TiPd₅Al₄ intermetallic (space group P4/mmm) by r²SCAN → number of electrons in occupied 3d states per Ti atom 2.7, centroid of the occupied Ti 3d PDOS (EF = 0) -1.69 eV, number of electrons in occupied 4d states per Pd atom 9.3, centroid of the occupied Pd 4d PDOS (EF = 0) -4.10 eV, number of electrons in occupied 3p states per Al atom 2.2, centroid of the occupied Al 3p PDOS (EF = 0) -4.32 eV